1. Si (silicon), substitutional O dopant (O_Si), charge -1, C2v symmetry, local vibrational mode: the 2nd highest of 2, mostly of atoms other than the defect's O: PBEsol at r²SCAN's lattice harmonic vibrational frequency (64-site supercell, single k-point) 525 cm^-1
2. amorphous SiO2 with 4.1 OH/nm², band of the symmetric C-H stretch of CH3 bonded to C (one mode per cell) at the reacting site after the step O-H* + Si(nPr)Cl3 → O-Si(nPr)Cl2* + HCl, A_cell = 1.5 nm²: DFT (PBEsol) (remark: such values missed their lab check in r2SCAN+rVV10; one small patch, and a learned potential made the glass; the product may have lower forms) harmonic frequency 2946 cm^-1